First-principles data

Y₄Hf₃O₁₂ (P1̄, no. 2), Zr_Y center, site 2i at 0.11 0.13 0.4; HSE06; (+1/0) level relative to the valence band maximum: 5.28 eV; (+1/0) level's depth below the conduction band minimum: 0.83 eV
ordered Cd₀.₈Zn₀.₂Se (R3m, no. 160), Cdᵢ center; HSE06 (remark: further charges may be stable); (+2/+1) level relative to the valence band maximum: 1.51 eV; (+2/+1) level's depth below the conduction band minimum: 0.06 eV; (+1/0) level relative to the valence band maximum: 1.55 eV; (+1/0) level's depth below the conduction band minimum: 0.02 eV